First-principles data

Pd5CuZn6 (space group Cmmm) | r2SCAN | elastic constant (C44): 81.0 GPa | elastic constant (C55): 81.6 GPa | elastic constant (C66): 74.9 GPa
Sr2Ti2O5 (space group Pbam) | r2SCAN+U | elastic constant (C11): 203 GPa | elastic constant (C12): 51.3 GPa | elastic constant (C13): 82.0 GPa | elastic constant (C22): 181 GPa | elastic constant (C23): 91.6 GPa | elastic constant (C33): 281 GPa